Calculated properties

| Formula | Symmetry | Case | Theory | Remark | Result |
|---|---|---|---|---|---|
| interstitial H in amorphous In-Zn oxide (In:Zn = 1:3) | - | 153-atom sample no. 2, Fermi level at the conduction band minimum, against ½H2 | DFT-HSE06 | a learned potential made the glass; the activation energy is too high, to judge by measurements | formation energy of the most stable site plus percolation barrier for migration, charge +1 0.07 eV |
| vitreous LaAlO3 | - | one Ne atom, at one cell's bottleneck, in a ring of 2 Al, 2 La and 4 O atoms, centred 1.15 Å from the nearest atom of the undisturbed glass, closest contact Ne to O 2.33 Å | rev-vdW-DF2 on r2SCAN+rVV10 geometries | not checked against measurements; a learned potential made the glass; bonds of the glass change; the top is approximate, as no saddle converged | permeation barrier (highest point on the lowest-barrier path through the glass, relative to the free gas) 1.94 eV; diffusion activation energy E_D (maximum along the most favourable pathway through the glass, measured from the most stable site) 1.39 eV |
| gaseous In2(C5H10N)2(Me)4 (C5H10N has SMILES [NH-]C1CCCC1) | - | from the crystal with space group P21, hypothetical packing copied from the Al analogue | rev-vdW-DF2 | - | magnitude of the molecular dipole 0.05 D; harmonic frequency of the softest vibrational mode 16 1/cm; d_avg(In–C) 2.178 Å; d_avg(In–N) 2.257 Å |
| GaAs (gallium arsenide) | - | interstitial W atom (W_i), charge +2, spin 1, about C3v symmetry, nucleus: Ga with 4 As at 2.44 to 2.50 Å, 4.69 Å from the atom with the most spin, mean of 3 alike | r2SCAN on HSE06 geometries | the isotropic part lacks core polarization; in a test radical the isotropic part was over 25% off the all-electron value | gallium-69 contact hyperfine constant -7.74 MHz; dipolar hyperfine coupling T(⁶⁹Ga) (A∥ = A_iso + 2T) -0.47 MHz |
| GaAlAs2 (P-4m2) at a substitutional Zn doping level of 1.4×10²¹/cm³ (12.5% of Ga positions) | - | periodically doped ordered alloy, neutral impurities, r2SCAN cell parameters from before doping, excluding SOC | HSE06 on r2SCAN geometries | not checked against measurements | Fermi level position below the valence band maximum 0.273 eV; Fermi level position below the conduction band minimum 2.126 eV |
| splitting of surface-bound AlI3 into adsorbed AlI2 and one iodine adatom on the aluminum-terminated (110) face of Al3Ti precovered with 8.6 bromine atoms per square nanometer | - | surface cell area 1.4 nm² | rev-vdW-DF2 | this method missed its lab check on clean surfaces' barriers; the layer has a lower arrangement that the search missed; the surface itself rearranges; counts from the reactant's rearranged layer; the top may be too high, as its layer is in a higher form than the reactant's; may include a further rebuilding of the surface | transition-state level on the energy profile, with the gas-phase reactant as zero 0.81 eV |
| bare GaN(10-10) | - | reaction InMe3 → InMe2* + Me* (dissociative adsorption), 0.99 nm² cell | HSE06-D3(BJ)//r2SCAN+rVV10 | not checked against measurements | E(pre-reaction complex) − E(surface) − E(gas-phase reactant) -1.94 eV; energy of reaction from isolated reactants to product -2.77 eV; ΔE from isolated reactants to the product in its lowest-energy configuration found -2.87 eV |
| reaction Hf(HN(CH3)2)(N(CH3)2)3N* → Hf(N(CH3)2)3N* + HN(CH3)2* on Hf/N-terminated HfN(100) | - | - | RPBE//rev-vdW-DF2 | only an estimate, as no saddle converged | forward activation barrier from the adsorbed reactant 0.17 eV |
| aqueous HO2⁻ oxidation of Si-C in Si(OH)F2-CH3, a cluster model for low-k organosilicate glass | - | 3 additional explicit water molecules, 1 M etchant, stepwise oxidation | PBE0-D3(BJ)/SMD//B3LYP-D4 | this method missed its lab check | reactant-complex free energy at 25 °C, referenced to the free reactants -21.8 kJ mol⁻¹; G(TS1) − G(separated reactants) for Si–O formation at 25 °C 24.2 kJ mol⁻¹; Gibbs free energy change for forming the intermediate adduct from the separated reactants at 25 °C -4.6 kJ mol⁻¹; Gibbs energy of the second transition state relative to the separated reactants (C-O forms, Si-C breaks and O-O breaks, 25 °C) 79.1 kJ/mol; G(product complex) − G(separated reactants) at 25 °C -351.5 kJ mol⁻¹ |
| clean Ta(110) surface | - | surface Ta atom (bonded to 10 Ta, and to 2 C and Pt of the adsorbate; 0.1 Å above the adsorbate-free surface's top heavy atom; one of 2 alike) beside reacted Pt(MeCp)Me3 (split into C8H13Pt (on Ta) and CH3 (on Ta)), 0.81 nm⁻² coverage | r2SCAN ΔSCF on r2SCAN+rVV10 geometries | its lab check passed, but had no case like this; other products may be lower | BE(Ta 4f7/2) relative to the Fermi edge with single-line experimental calibration 22.18 eV; Ta 4f7/2 BE shift from the substrate signal 0.62 eV; initial-state contribution to the Ta 4f7/2 core-level shift relative to the substrate peak 0.66 eV; Ta 4f7/2 XPS shift due to final-state effects, measured from the substrate's own peak -0.04 eV |
| alpha-quartz SiO2 | P3221 | oxygen–silicon divacancy (VO–VSi), most favourable atomic arrangement for each defect charge | DFT-HSE06 | the supercell may bias an open shell's anisotropy; depends on the cell's size; not checked against measurements | defect level E(0/-1) − E_v, hydrostatic strain with ΔV/V₀ = -1.5% 3.739 eV; thermodynamic transition level (0/-1) relative to the valence band maximum, uniaxial stress along [100] giving -1% strain, energetically preferred orientation 3.716 eV |
| N adatom on the bare β-Si3N4(10-10) surface | - | adsorbate density 0.76 nm^-2 | r2SCAN+rVV10 | a bond of the surface opens | min. d(N–Si), adsorbate N to surface Si 1.75 Å |
| Ti | P63/mmc | interstitial Rh atom (Rh_i) | optB86b-vdW on r2SCAN geometries | not checked against measurements | solution energy of Rh relative to bulk Rh 0.55 eV |
| amorphous In-Ga-Zn oxide (In:Ga:Zn = 1:3:6) | - | O atom (bonded to 2 Ga and 2 Zn; to 2 Ga and 1 Zn without the defect; 2.80 Å from the defect) at an O vacancy (charge 0; the missing O was bonded to 2 Ga and 1 Zn; nearest metals Ga at 1.0 Å, Ga at 2.0 Å, Zn at 2.4 Å, Zn at 3.1 Å and Zn at 3.6 Å) | LAK on r2SCAN geometries | such values missed their lab check; a learned potential made the glass | C_Q(¹⁷O) -3.72 MHz |
| protonolysis reaction TiI4(g) + HBr(g) → TiBrI3(g) + HI(g) | - | - | transition-state theory with Eckart tunneling on ωB97M-V//ωB97X-D3(BJ) | this method missed its lab check on rates | log₁₀ reaction probability per collision (100 °C, high-pressure limit) -11.2; log₁₀ reaction probability per collision (200 °C, high-pressure limit) -9.4; log₁₀ reaction probability per collision (300 °C, high-pressure limit) -8.2; log₁₀ reaction probability per collision (400 °C, high-pressure limit) -7.3 |
| initially clean buckled-dimer Si(100)-p(2×2) with 13.5 F atoms added per nm² | - | one impact of a neutral 15 eV Ar atom, incident along the normal, aimed at a point 0.1 Å from the highest atom, which is F, on a line that passes 0.10 Å from F 1.0 Å above the top and 1.01 Å from Si 0.2 Å below the top, slab at 0 K, depths below the host's highest atom, negative above it | r2SCAN molecular dynamics | one trajectory, not a mean | projectile depth d(t = 96.7 fs) -1.06 Å; projectile depth d(t = 138 fs) -0.82 Å; projectile depth d(t = 180 fs) -0.92 Å; projectile depth d(t = 222 fs) -1.49 Å; projectile depth d(t = 294 fs) -2.74 Å; projectile depth d(t = 330 fs) -3.36 Å |
| diamond (C) | - | Cd on a lattice site (CdC), total magnetization (μB): 1 for q = -1, 0 for q = -2 | DD-r2SCAN | such values missed their lab check | vertical PL energy, conduction band electron captured by the defect at q = -1 1.82 eV; vertical excitation energy from the defect level to the CBM, initial charge state -2 2.04 eV; E_em for hole capture at q = -2 (vertical, if radiative) 3.55 eV; optical ionization energy (vertical) for hole detrapping from charge -1 3.76 eV |
| In-Ga-Zn oxide (amorphous, 3:2:1 metal atomic ratio) | - | O atom (bonded to 4 In; 2.98 Å from the defect) at an O vacancy holding two H (charge +2; as one H on metal and a hydroxyl; the missing O was bonded to 3 In and 1 Ga; nearest metals In at 2.1 Å, In at 2.2 Å, Ga at 2.4 Å, In at 2.4 Å and Ga at 3.7 Å) | DFT-r2SCAN | not checked against measurements; a learned potential made the glass; without the cell's charged background, about 0.2 eV higher per unit of positive charge; with the core hole its sign may differ | O 1s BE shift (initial state only) vs. mean O BE of the defect-free film 0.03 eV; O 1s binding energy shift without final-state effects, relative to the same atom in the absence of the defect 0.09 eV |
| carbon-doped oxide (SiCOH) with one CH3 for every three Si (amorphous Si30C10O55H30 model) | - | reaction Si-CH3 + H2S → Si-SH + CH4 of one molecule with one Si-CH3 bond, single typical site: bond length 1.84 Å, Si under attack with 3 O and 1 C neighbors, departing C with 3 H and 1 Si neighbors and angles to the bond of 107°, 113° and 114° | r2SCAN+rVV10 | this method missed its lab check on reaction energies; the glass is a bond-switching model | Gibbs energy of reaction Δ_rG (25 °C, by-product as a free gas, all partial pressures 1 bar) -0.50 eV; Gibbs energy of reaction Δ_rG (400 °C, by-product as a free gas, all partial pressures 1 bar) -0.44 eV; Gibbs energy of reaction Δ_rG (900 °C, by-product as a free gas, all partial pressures 1 bar) -0.36 eV |
| WSi2 (tungsten silicide) | I4/mmm | vacancy-mediated migration of Hf, occupying the W lattice site, associated with a missing W atom | DFT-r2SCAN | - | Bader charge of Hf in the lowest-energy configuration 1.21 e; magnetic moment of Hf in the lowest-energy state 0 Bohr magnetons; ΔV_rel (ground state) 3.4 Å^3; shortest Hf-Si distance in the lowest-energy state 2.63 Å; shortest Hf-W distance in the lowest-energy state 3.22 Å |
| adsorbed CF4 on Rh(100) | - | - | detailed balance with unit sticking on rev-vdW-DF2 | this method missed its lab check on binding energies | log10 k_des (s⁻¹) at 200 °C 13.4; log10 k_des (s⁻¹) at 300 °C 13.5; log10 k_des (s⁻¹) at 400 °C 13.5 |
| anatase-phase TiO2 (space group I41/amd) with 1.56% of the O atoms replaced by Cl (9.1×10²⁰ cm⁻³) | - | periodic neutral doping, host r2SCAN lattice, single mirror plane at the site, without spin-orbit coupling | DFT-r2SCAN | not checked against measurements; another form is close in energy, and other methods may prefer it | Ω_cell × rms electron–dopant matrix element M_kk′ for k and k′ 0.66 Å⁻¹ apart at 0.12 eV from the band edge 30 eV Å³ |
| hafnon (HfSiO4) | - | Si–Si complex (SiHf–SiHf), charge -1, spin 1/2, about C1 symmetry, nucleus: O with 2 Si at 1.68 to 1.79 Å and 1 Hf at 2.27 Å, 1.79 Å from the atom with the most spin | DFT-HSE06 | this charge is never the stable one | net p-electron spin within the atom's projector augmented-wave sphere 0.038 electrons |
| 1L MoS2 with 1.4 Cl_S substitutions per nm² | - | recoil ejection of MoCl from the surface, 15.32 eV outward normal kick, whole MoCl moiety with shared ligands, anchored by 5 Mo-S and 2 Cl-Mo bonds, Mo 1.77 Å below the highest atom, 1.40 nm² cell, 0 K, 1 trajectory | r2SCAN molecular dynamics | - | net restoring force F acting on the recoiling MoCl at 119.5 fs 1.75 eV/Å; net restoring force F acting on the recoiling MoCl at 145.48 fs 1.59 eV/Å; net restoring force F acting on the recoiling MoCl at 170.59 fs 1.20 eV/Å; net restoring force F acting on the recoiling MoCl at 203.83 fs 0.80 eV/Å; net restoring force F acting on the recoiling MoCl at 242.3 fs 0.62 eV/Å; net restoring force F acting on the recoiling MoCl at 289.01 fs 0.28 eV/Å |